Calculated properties

Au8Al (space group C2/m), (100) surface, 8.8 Å film / DFT (r2SCAN) / surface energy 1.07 J/m2
CsVI3 (space group P63/mmc), (10-10) surface, 20.7 Å film / mBEEF (remark: not the ground state; doubtful: it includes the strain energy of another functional's geometry) / surface energy 0.09 J/m2
CoLaN3(010) slab (space group C2/m, No. 12), 8.0 Å thick film / BLYP (remark: doubtful: it includes the strain energy of another functional's geometry) / surface energy 0.66 J/m2
Nb3WMo2 (space group Cm), (010) surface, 9.6 Å film / BEEF-vdW (remark: doubtful: it includes the strain energy of another functional's geometry) / surface energy 3.25 J/m2